r²SCAN predicts that a Si dangling bond bonded to three C atoms near the interface between nitrided SiO2 and the polar faces of 4H-SiC (0.7 Å into the 4H-SiC from interface 1, the Si face, (0001), of 4H-SiC against nitrided SiO2, total charge 0, reaction: Si-H → bare Si + H in a nearby bond) (remark: one path at one site in one model; the bonds that change differ from those named; only H's modes are counted, with one too many at the saddle; the same calculation in HSE06 missed its lab check) has a zero-point vibrational energy (ZPVE) correction to the forward barrier height, with H of 0.036 eV, a zero-point energy of the transition state minus that of the reactant state, with deuterium of 0.026 eV, a zero-point contribution to the barrier of the back reaction with hydrogen of -0.005 eV, a ΔZPE of the reverse barrier with deuterium of -0.004 eV, a ZPE correction to the reaction energy (H) of 0.042 eV and a ZPE(final state) − ZPE(initial state), D isotope of 0.030 eV.